CuPt-type InGaAs2, (11-20) face, 6.3 Å slab by LDA -> VBM depth below vacuum 5.04 eV
Al2NP (space group P3m1) by PBE -> enthalpy of formation -0.67 eV per atom
TlAlPAs (space group P3m1, no. 156), (11-20) face, 10.3 Å slab by WC (remark: doubtful: it includes the strain energy of another functional's geometry) -> surface energy σ 0.40 J/m2
Mg5ZnO6 (space group Amm2), Li substituting for Mg (site 4 of 5), 5% Li by r2SCAN -> calculated max. energy gap near E_F 3.083 eV, calculated E_LUMO − E_HOMO 0.000 eV
FeB-type YNi (space group Pnma), (010) surface, 8.1 Å film by PET-MAD-S 1.6 (machine-learned potential) -> surface energy σ 1.44 J/m2
GaAl2PAs2 (space group P3m1, no. 156), (11-20) face, 7.9 Å slab by PBEsol -> VBM depth below vacuum 5.37 eV
CaAgAs (space group P63/mmc, no. 194), (11-20) face, 11.1 Å slab by r2SCAN -> VBM depth below vacuum 4.19 eV
LuAl3 (space group P63/mmc, no. 194) by LDA (VWN) -> electronic DOS in a window of about ±0.2 eV centered on the Fermi energy 0.362 states/eV per atom